formula & system & functional & remark & average Ga 2p binding energy shift for 14 sites occupied by Ga, with respect to the Ga average in the defect-free film [eV] & lowest Ga 2p binding energy shift among 14 Ga sites with respect to the Ga average in the defect-free film [eV] & Ga 2p chemical shift with respect to the average Ga 2p binding energy in the defect-free film, highest of 14 sites where that atom is gallium [eV] \\
\hline
a-InGaZnO$_4$ cooled at a rate of 3 × 10¹² K/s & metal with a share of the trapped electrons at an O vacancy holding one H (charge -1; with two electrons trapped on metals) & LAK ΔSCF on r2SCAN geometries & not checked against measurements; a learned potential made the glass; without the cell's charged background, about 0.2 eV higher per unit of positive charge; most sites may ionize in a larger cell; some sites include a lasting rearrangement of the glass; most sites are probably less stable than at charge +1 & -0.64 & -1.01 & -0.37 \\